{"compound": "Na3AlF6 (sodium aluminum hexafluoride)", "space_group": "Fm-3m, cubic", "system": "element: Na, temperature: 800, vacancies: 2", "method": "PET-MAD, by classical dynamics", "log₁₀ Dtr of Na (or upper bound) at 800 K for a vacancy fraction of 2% on its sublattice (universal-potential MD) [cm²/s]": -6.39, "log₁₀ Na-ion conductivity (or upper bound) at 800 K with 2% Na vacancies from MD with a universal interatomic potential [S/cm]": -1.50, "Ea for Na diffusion (2% Na-site vacancies, uMLIP-MD) [eV]": 0.35}
{"compound": "Na4ScO2F3", "space_group": "R-3m", "system": "element: Na, temperature: 800, vacancies: 2", "method": "PET-MAD, by classical dynamics", "remark": "an upper limit", "log₁₀ Dtr of Na (or upper bound) at 800 K for a vacancy fraction of 2% on its sublattice (universal-potential MD) [cm²/s]": -7.65, "log₁₀ Na-ion conductivity (or upper bound) at 800 K with 2% Na vacancies from MD with a universal interatomic potential [S/cm]": -2.57}